{"compound": "Mg2Zn3Ge", "space_group": "No. 166", "method": "DFT-r2SCAN", "spectral extent of optical hyperbolicity [eV]": 0.00, "average interband dielectric loss factor ε″ over the 800–2500 nm band": 58}
{"compound": "Mg2Ag5Sn", "space_group": "No. 139", "method": "DFT-r2SCAN", "spectral extent of optical hyperbolicity [eV]": 0.00, "average interband dielectric loss factor ε″ over the 800–2500 nm band": 53}
{"compound": "Ni3Pt", "space_group": "Imm2", "method": "DFT-r2SCAN", "spectral extent of optical hyperbolicity [eV]": 0.00, "average interband dielectric loss factor ε″ over the 800–2500 nm band": 51}